First-principles data

hexagonal Nd3NiAlS7 (P63), 600 K; r²SCAN; median MFP of heat-carrying phonons 18 nm; median velocity of the phonons responsible for heat conduction 2.3 km/s; median relaxation time of heat-carrying phonons 6.4 ps
InV2O6 (P-1), at 600 K; r²SCAN+U; median MFP of heat-carrying phonons 11 nm; median velocity of the phonons responsible for heat conduction 3.2 km/s; median relaxation time of heat-carrying phonons 3.1 ps
HoVO4 (I41/a), at 300 K; r²SCAN; median MFP of heat-carrying phonons 34 nm; median velocity of the phonons responsible for heat conduction 3.0 km/s; median relaxation time of heat-carrying phonons 9.5 ps
triclinic Ca2MnSbO6 (P-1), 300 K; r²SCAN+U; median MFP of heat-carrying phonons 35 nm; median velocity of the phonons responsible for heat conduction 3.7 km/s; median relaxation time of heat-carrying phonons 8.3 ps